Compound  Symmetry  System  Theory  Remark  E_vac − E_CBM [eV]
InSbSSe2  -  neutral selenium antisite on the indium site in a sheet, 35-atom cell  SCAN+rVV10  doubtful  4.57
Li2PbF6  P-31m  (11-20) surface plane, 10.1 Å film  HISS  -  6.89
CoPSe  Pca21  (100) surface plane, 11.0 Å film  r2SCAN  -  4.88
Ba2SnGe  Amm2  (010) surface plane, 5.2 Å film  LDA  -  1.15
HfSnS4  -  2D form  LAK  -  5.43
scheelite-type KTcO4  I41/a  (001) surface, 6.3 Å film  PBEsol  -  4.10
Sr2Zn3As2O2  I4/mmm  (100) surface plane, 4.1 Å film  vdW-DF-C09  -  2.34
TiS2  C2/m  2D form, 1 layer  rVV10  -  5.84
FeBi2HfO6  P21/c  (010) surface, 6.0 Å film  r²SCAN+rVV10  -  3.50
Li6AsSb  P-6m2  (11-20) surface plane, 6.7 Å film  HSE06  -  3.01
BeTlCl3  C2/m  (001) surface plane, 10.5 Å film  PBEsol  -  2.86
Ag2SeO4  Fddd  (001) surface plane, 6.3 Å film  HISS  -  4.57
monoclinic NaSbS2  -  (001) surface plane, 5.7 Å film  r2SCAN  -  3.83
Mn3PtS8  R-3m  2D form, 2 layers  r²SCAN+rVV10  -  5.58
TiMn2S6  -  2D form  r2SCAN  -  5.57
TiSn4Se10  -  sheet  LDA  -  5.84